Within DFT-LDA, cubic La3Al (Pm-3m, #221) is found to have a compression modulus of 45 GPa.

monoclinic GeSi3O8 (C2, #5) was studied in r2SCAN meta-GGA, where its atomic volume equals 14.3 Å3/atom.

Within rVV10, BiPbAsI2 (P-6m2) is found to have an atomic volume of 45.2 Å3/atom.

orthorhombic Cd5ZnP2BiAs (Amm2, #38) ((001) in-plane biaxial strain of +1.5%) was studied in DFT (PBEsol), where its density of states within about 0.2 eV of the Fermi energy equals 0.114 states/eV per atom, its ΔE vs. the undeformed cell equals 1.871 meV/atom and its average in-plane stress (tensile positive) equals 0.892 GPa.